Task: estimate the DFT-r2SCAN result for CaMg$_4$Ga$_2$ (space group #65).
Answer: plasma frequency ω$_p$ 5.69 eV, RMS Fermi velocity 8.74 ×10⁵ m/s, product of resistivity and mean free path 13.9 ×10⁻¹⁶ Ω m², ω$_p$,min 5.22 eV, maximum plasma frequency 6.13 eV and resistivity–mean free path product along the best axis 12.3 ×10⁻¹⁶ Ω m²

Task: estimate the DFT-r2SCAN result for Mg$_2$Pd$_3$Au$_2$ (space group #12).
Answer: plasma frequency ω$_p$ 5.85 eV, RMS Fermi velocity 7.78 ×10⁵ m/s, product of resistivity and mean free path 11.7 ×10⁻¹⁶ Ω m², ω$_p$,min 5.34 eV, maximum plasma frequency 6.10 eV and resistivity–mean free path product along the best axis 10.5 ×10⁻¹⁶ Ω m²

Task: estimate the DFT-r2SCAN result for HoB$_4$ (holmium tetraboride) (space group #127).
Answer: plasma frequency ω$_p$ 3.40 eV, RMS Fermi velocity 6.83 ×10⁵ m/s, product of resistivity and mean free path 30.7 ×10⁻¹⁶ Ω m², ω$_p$,min 2.97 eV, maximum plasma frequency 4.12 eV and resistivity–mean free path product along the best axis 21.0 ×10⁻¹⁶ Ω m²

Q: What does r2SCAN+rVV10 give for Y8P3Te3S (space group R-3m)?
A: The plasma frequency ω$_p$ is 2.35 eV, the RMS Fermi velocity is 3.72 ×10⁵ m/s, the product of resistivity and mean free path is 36.9 ×10⁻¹⁶ Ω m², the ω$_p$,min is 1.54 eV, the maximum plasma frequency is 2.67 eV and the resistivity–mean free path product along the best axis is 29.3 ×10⁻¹⁶ Ω m².

Q: What does DFT-r2SCAN give for Ca$_2$Mg$_3$Sn$_4$ (space group #64)?
A: The plasma frequency ω$_p$ is 3.69 eV, the RMS Fermi velocity is 4.90 ×10⁵ m/s, the product of resistivity and mean free path is 19.3 ×10⁻¹⁶ Ω m², the ω$_p$,min is 2.84 eV, the maximum plasma frequency is 4.17 eV and the resistivity–mean free path product along the best axis is 16.1 ×10⁻¹⁶ Ω m².

Task: estimate the DFT-r2SCAN result for Y$_2$Zr$_2$N$_3$ (space group #12).
Answer: plasma frequency ω$_p$ 2.71 eV, RMS Fermi velocity 3.65 ×10⁵ m/s, product of resistivity and mean free path 26.1 ×10⁻¹⁶ Ω m², ω$_p$,min 2.40 eV, maximum plasma frequency 3.07 eV and resistivity–mean free path product along the best axis 21.9 ×10⁻¹⁶ Ω m²

Q: What does DFT-r2SCAN give for RhZn4 (space group I4/m)?
A: The plasma frequency ω$_p$ is 5.96 eV, the RMS Fermi velocity is 7.72 ×10⁵ m/s, the product of resistivity and mean free path is 10.9 ×10⁻¹⁶ Ω m², the ω$_p$,min is 5.88 eV, the maximum plasma frequency is 6.11 eV and the resistivity–mean free path product along the best axis is 10.3 ×10⁻¹⁶ Ω m².

Task: estimate the DFT-r2SCAN result for Sc$_5$Co$_2$In$_2$Ga (space group #127).
Answer: plasma frequency ω$_p$ 2.93 eV, RMS Fermi velocity 3.28 ×10⁵ m/s, product of resistivity and mean free path 21.3 ×10⁻¹⁶ Ω m², ω$_p$,min 2.23 eV, maximum plasma frequency 3.97 eV and resistivity–mean free path product along the best axis 14.1 ×10⁻¹⁶ Ω m²